{"formula": "marcasite ruthenium diphosphide", "case": "(101) facet", "xc": "the study of adsorption in HSE06+D4 (starting from r2SCAN's structures)", "adsorption energy of CO by HSE06+D4 [eV]": -2.08}
{"formula": "Mo3KTe3", "sg": "P63/m, hexagonal", "case": "(10-10) facet", "xc": "RPBE", "remark": "relaxed again to a volume 13% larger than its try's", "adsorption energy of N by RPBE [eV]": 1.48}